First-principles data

- cubic SrCaSn(110) slab (#216), d_slab = 16.3 Å: PBEsol computed Eg 0.41 eV
- monoclinic Pb₂Sn₂SeTe₃(100) slab (#12), d_slab = 21.8 Å: HSE06 computed Eg 0.62 eV